Task: estimate the PET-MAD-S 1.6+D3(BJ) (machine-learned potential) result for VNbS5 (space group P2_1/m, no. 11).
Answer: enthalpy of formation -0.79 eV per atom

Task: estimate the r2SCAN+rVV10 result for Ru3MnY2Si4 (space group C222, no. 21).
Answer: average volume per atom 16.4 Å3/atom